Simulation summary

bare (11-20) face of 4H-SiC, surface C atom (bonded to C and 2 Si; 0.5 Å above the adsorbate-free surface's top heavy atom) beside adsorbed atomic O, coverage 0.93 per nm² | r²SCAN ΔSCF on r²SCAN+rVV10 geometries (remark: a bond of the surface opens) | C 1s core-level binding energy (CLBE, from the surface's pre-adsorption vacuum level, aligned to one measured peak): 288.04 eV | binding energy offset of the carbon 1s photoemission peak from the substrate's own peak: 0.23 eV | initial-state part of BE(C 1s) − BE(substrate C 1s): 0.79 eV | final-state term of ΔE_B(C 1s) relative to the substrate peak: -0.56 eV
hydroxylated hexagonal La2O3(0001) surface at a coverage of 10.0 OH nm⁻², C atom (in C2H3O2; bonded to 3 H and C) of the adsorbed product of the step OH* + AcOH → OAc* + H2O, coverage 0.83 per nm² | HSE06 ΔSCF on r²SCAN+rVV10 geometries (remark: its lab check passed, but had no case like this; one of several forms of this termination; the surface is metastable, as it has a lower form; the product may have lower forms; a little less sure, as it converged slowly) | C 1s core-level binding energy (CLBE, from the surface's pre-adsorption vacuum level, aligned to one measured peak): 289.84 eV
hydroxylated α-cristobalite SiO2(101) (single silanols, 4.9 OH/nm²), C atom (in C5H12CuNO; bonded to 3 H and N; 1.3 Å above the adsorbate-free surface's top heavy atom) of the adsorbed product of the step O-H* + Cu(dmap)2 → O-Cu(dmap)* + Hdmap (dmap = 1-dimethylamino-2-propoxo), coverage 0.61 per nm² | PBEsol ΔSCF on r²SCAN+rVV10 geometries (remark: its lab check passed, but had no case like this; the product may have lower forms) | C 1s core-level binding energy (CLBE, from the surface's pre-adsorption vacuum level, aligned to one measured peak): 291.70 eV
bare (-111) surface of monoclinic HfO2, C atom (bonded to 3 H and Al, and to Hf of the surface) of intact adsorbed AlMe2(OiPr), coverage 0.76 per nm² | HSE06 ΔSCF on r²SCAN+rVV10 geometries (remark: its lab check passed, but had no case like this) | C 1s core-level binding energy (CLBE, from the surface's pre-adsorption vacuum level, aligned to one measured peak): 288.80 eV
bare InP (110) substrate, C atom (bonded to H, N and C; one of 2 alike) of intact adsorbed pyridine, coverage 0.68 per nm² | PBEsol ΔSCF on r²SCAN+rVV10 geometries (remark: its lab check passed, but had no case like this; less sure, as electrons probably drifted into a level that the hole pulls down) | C 1s core-level binding energy (CLBE, from the surface's pre-adsorption vacuum level, aligned to one measured peak): 291.05 eV
bare Cu(111), C atom (in CH3Cd; bonded to 3 H and Cd) of reacted CdMe2 (split into CH3Cd (on Cu) and CH3 (on Cu)), coverage 1.14 per nm² | RPBE ΔSCF on r²SCAN+rVV10 geometries (remark: its lab check passed, but had no case like this; other products may be lower; the hole is probably overscreened in this small cell; a charge-transfer final state, so the main line may lie higher) | E_B(C 1s) (E_F = 0, calibrated to one experimental line): 283.22 eV
bare AlN(10-10), C atom (in C2H6N; bonded to 3 H and N; C-N 1.43 Å) of reacted ZrCp(NMe2)3 (split into C9H17N2Zr (on Al and N) and C2H6N (on Al)), coverage 0.59 per nm² | r²SCAN ΔSCF on r²SCAN+rVV10 geometries (remark: its lab check passed, but had no case like this; other products may be lower) | C 1s core-level binding energy (CLBE, from the surface's pre-adsorption vacuum level, aligned to one measured peak): 290.58 eV
bare Mo(110), C atom (bonded to 3 H and C; one of 6 alike) of intact adsorbed SiH2(NHtBu)2, coverage 0.65 per nm² | RPBE ΔSCF on r²SCAN+rVV10 geometries (remark: its lab check passed, but had no case like this; at best metastable, as a reacted form is lower) | E_B(C 1s) (E_F = 0, calibrated to one experimental line): 284.67 eV
hydroxylated monoclinic ZrO2 (001) facet with 7.5 μ-OH groups per nm², C atom (in C4H10Al; bonded to 2 H, C and Al; one of 2 alike) of the adsorbed product of the step O-H* + AlEt3 → O-AlEt2* + C2H6, coverage 0.93 per nm² | HSE06 ΔSCF on r²SCAN+rVV10 geometries (remark: its lab check passed, but had no case like this; the product may have lower forms) | C 1s core-level binding energy (CLBE, from the surface's pre-adsorption vacuum level, aligned to one measured peak): 288.05 eV
bare (010) surface of NiSi (space group Pnma, b < a and b < c), C atom (bonded to H, C and N, and to Ni of the surface) of intact adsorbed pyrrole, coverage 0.89 per nm² | PBEsol ΔSCF on r²SCAN+rVV10 geometries (remark: its lab check passed, but had no case like this; the thin slab distorts; the surface is metastable, as it has a lower form) | E_B(C 1s) (E_F = 0, calibrated to one experimental line): 285.53 eV
NH/TiN(111) (1 ML, bulk-continuation N sites), C atom (bonded to O, and to N of the surface) of intact adsorbed CO, coverage 1.08 per nm² | PBEsol ΔSCF on r²SCAN+rVV10 geometries (remark: its lab check passed, but had no case like this; an idealized termination; a bond of the surface opens) | E_B(C 1s) (E_F = 0, calibrated to one experimental line): 287.78 eV
wurtzite ZnO(10-10) face after fluorination to 11.9 F atoms per nm², C atom (bonded to 3 H and O) of intact adsorbed MeOH, coverage 0.75 per nm² | HSE06 ΔSCF on r²SCAN+rVV10 geometries (remark: its lab check passed, but had no case like this; the surface is metastable, as it has a lower form) | C 1s core-level binding energy (CLBE, from the surface's pre-adsorption vacuum level, aligned to one measured peak): 292.64 eV
fluorine-passivated Si(100)-2×1 surface with a single F on every dimer atom, C atom (in C9H17HfN2; bonded to 3 H and N; one of 4 alike) of reacted HfCp(NMe2)3 (split into C9H17FHfN2 (with F from the slab, with no bond to the surface) and C2H6N (on Si)), coverage 0.85 per nm² | PBEsol ΔSCF on r²SCAN+rVV10 geometries (remark: its lab check passed, but had no case like this; other products may be lower) | C 1s core-level binding energy (CLBE, from the surface's pre-adsorption vacuum level, aligned to one measured peak): 291.17 eV
surface-hydroxylated (0001) α-Al2O3 (areal density of bridging OH = 15.3 nm⁻²), C atom (in a molecule with no bond to the surface; bonded to 2 H, C and Ru; one of 2 alike) of intact adsorbed tricarbonyl(2,3-dimethylbutadiene)ruthenium, coverage 0.73 per nm² | r²SCAN ΔSCF on r²SCAN+rVV10 geometries (remark: its lab check passed, but had no case like this) | C 1s core-level binding energy (CLBE, from the surface's pre-adsorption vacuum level, aligned to one measured peak): 288.50 eV
Ir(111) with a quarter monolayer of O adsorbed at fcc hollows in a (2×2) pattern, C atom (bonded to 3 C, and to O of the surface) of intact adsorbed (1,3-cyclohexadiene)(methylcyclopentadienyl)iridium, coverage 0.98 per nm² | r²SCAN ΔSCF on r²SCAN+rVV10 geometries (remark: its lab check passed, but had no case like this; partly dissociated, with a bond stretched by over 18%; a bond of the surface opens) | E_B(C 1s) (E_F = 0, calibrated to one experimental line): 285.35 eV
Ru(0001), with a quarter layer of O in hcp hollows (2×2), C atom (in a molecule with no bond to the surface; bonded to 3 H and Si; C-Si 1.87 Å) of intact adsorbed SiMe3(OEt), coverage 0.99 per nm² | RPBE ΔSCF on r²SCAN+rVV10 geometries (remark: its lab check passed, but had no case like this) | E_B(C 1s) (E_F = 0, calibrated to one experimental line): 283.78 eV
β-Si3N4(0001) with 6.0 OH and 6.0 NH per nm², C atom (bonded to 3 H and Ga; one of 3 alike) of intact adsorbed GaMe3, coverage 0.67 per nm² | HSE06 ΔSCF on r²SCAN+rVV10 geometries (remark: its lab check passed, but had no case like this; the surface is metastable, as it has a lower form) | C 1s core-level binding energy (CLBE, from the surface's pre-adsorption vacuum level, aligned to one measured peak): 288.81 eV
clean Co(0001) surface, C atom (in C6H18N3Ti; bonded to 3 H and N; one of 6 alike) of the adsorbed product of the step Ti(NMe2)4 → Ti(NMe2)3* + NMe2*, coverage 1.19 per nm² | RPBE ΔSCF on r²SCAN+rVV10 geometries (remark: its lab check passed, but had no case like this; the product may have lower forms; the hole is probably overscreened in this small cell; a charge-transfer final state, so the main line may lie higher) | E_B(C 1s) (E_F = 0, calibrated to one experimental line): 286.00 eV